Calculated properties

crystal	symmetry	case	theory	remark	result	measured
monoclinic Co2 Ni5 Ru5	C2/m, #12	-	PBEsol	-	mean distance from the Ru site to its 12 nearest neighbours 2.546 Å	-
C6H8N2O3	C2/c	-	r2SCAN+D3(BJ)	-	theoretical band gap 3.44 eV	-
cubic As4 Zr3	I-43d, #220	-	SevenNet-l3i5 (machine-learned potential)	-	shear modulus (Hill average) 41.13 GPa; Young's modulus (Hill average) 112.2 GPa; elastic constant C11 198.8 GPa; elastic constant C12 107.5 GPa; elastic constant C44 38.35 GPa; Poisson's ratio (Hill average) 0.364	-
rhombohedral Cu2 Li1 Sc4 Zn1	R-3m, #166	-	WC	-	density of states within about 0.2 eV of the Fermi level 1.016 states/eV per atom	-
trigonal Cl6 K1 Ni1 Rh1	P-31m, #162	-	r2SCAN	doubtful: it includes the strain energy of another functional's geometry	energy relative to the P312 order 87.90 meV/atom	-
Sr2Cu2Al	R-3m	-	HSE06	doubtful: it includes the strain energy of another functional's geometry	formation energy -0.17 eV per atom	-
In5Ga3Se7S	P3m1	+2.4% biaxial strain in the (0001) plane	rev-vdW-DF2	-	energy relative to the unstrained cell 7.465 meV/atom; mean in-plane stress, positive in tension 1.771 GPa	-
monoclinic Bi4 O9 Y2	C2/m, #12	-	EV93	-	theoretical smallest direct gap 1.452 eV	-
hcp Ga	-	-	RPA@r2SCAN	-	energy relative to the Pa-3 structure -2.57 meV/atom	-
tetragonal Mn1 Ni3 Pd3 Pt1	P-4m2, #115	keeping the MnFe<sub>3</sub>PtNi<sub>3</sub> lattice	r2SCAN	doubtful	magnetic moment 0.86 μB per atom	-
orthorhombic Co7 Ni2	Immm, #71	+1% (100) biaxial strain	PBEsol	-	magnetic moment 1.41 μB per atom	-
TiCo2Sn	P4/mmm	-	r2SCAN	without LO-TO splitting	highest zone-center phonon 310 cm⁻¹	-
trigonal Ba1 Ge1 O6 Os1	P312, #149	-	SevenNet-l3i5 (machine-learned potential)	-	elastic constant C44 31.49 GPa; Poisson's ratio (Hill average) 0.337; longitudinal speed of sound in a polycrystal 4.682 km/s; transverse speed of sound in a polycrystal 2.321 km/s; elastic Debye temperature 315.1 K	-
cubic Mg6 O8 Sn1	Fm-3m, #225	-	vdW-DF-cx	-	formation energy -2.74 eV per atom	-
trigonal Mo4 Nb2 Ti3	P-3m1, #164	-	vdW-DF-cx	-	density of states within about 0.2 eV of the Fermi level 1.099 states/eV per atom	-
orthorhombic Mn1 S4 Y2	Cmc2<sub>1</sub>, #36	without spin polarization	PBEsol	-	lattice constant a 3.713 Å; lattice constant b 10.41 Å; lattice constant c 13.08 Å; density 4.743 g/cm³; mean distance to the nearest neighbour 2.423 Å	Mn1 S4 Y2 (Mn1 S4 Y2 type, Cmc21): density 3.94 g/cm³
tetragonal C1 In2 S1	I-42d, #122	ε_[110] = +1.5%, uniaxial	HSE06	-	theoretical band gap 1.49 eV	-
cubic Au2 Se1	Pn-3m, #224	-	AM05	-	volume 29.3 Å³ per atom	-
rhombohedral Al2 Au2 C3	R3m, #160	under 1.5 GPa	r2SCAN	-	density of states within about 0.2 eV of the Fermi level 0.386 states/eV per atom	-
trigonal Co8 Mo1 Ti2 W1	P3m1, #156	-	r2SCAN	doubtful	magnetic moment 0.96 μB per atom	-
wolframite-type InVO<sub>4</sub>	P2/c, #13	+2.4% (001) biaxial strain, out-of-plane dimension fixed	r2SCAN	-	electron effective mass 2.13 electron masses	-
orthorhombic As1 K1 O6 Sn2	Amm2, #38	under 6 GPa	HSE06@PBE	-	theoretical band gap 3.58 eV	-
trigonal Al4 As3 Ga2 N3	P3m1, #156	+1.6% [1-100] uniaxial strain, lateral dimensions fixed	LDA	-	density of states within about 0.4 eV of the Fermi level 0.100 states/eV per atom	-
rhombohedral Nb3 Se8 Zr1	R-3m, #166	-	r2SCAN+rVV10	-	formation energy -1.08 eV per atom	-
tetragonal Cd2 Hg1 Mg1 S4	I-42m, #121	ε_[100] = +1.6%, uniaxial	PBEsol	-	electron effective mass 0.14 electron masses	-
Zr2WSi2	P4/mbm	+2.4% biaxial strain in the (001) plane	LAK	-	density of states within about 0.2 eV of the Fermi level 0.287 states/eV per atom	-
PdTeO3	P21/m	-1% biaxial strain in the (001) plane	HSE06	-	theoretical band gap 1.89 eV	-
La3AsOS2	C2/m	-	PBEsol	-	formation energy -2.25 eV per atom	-
monoclinic CH<sub>7</sub>P<sub>7</sub>S<sub>4</sub>	Pc, #7	-	rVV10	-	electron effective mass 3.27 electron masses	-
cubic F6 Ga1 K2 Li1	Fm-3m, #225	under 2.5 GPa	HSE06	doubtful	hole mass (harmonic mean over directions) 2.620 m_e	-
monoclinic Br4 I2 K2 Ti1	C2/m, #12	under 3 GPa	DD-r2SCANH	-	theoretical smallest direct gap 2.538 eV; median energy of the optical transitions 6.651 eV	-
rhombohedral Ag1 Mo6 Se8	R-3, #148	-	PBEsol	-	density of states within about 0.4 eV of the Fermi level 0.589 states/eV per atom	-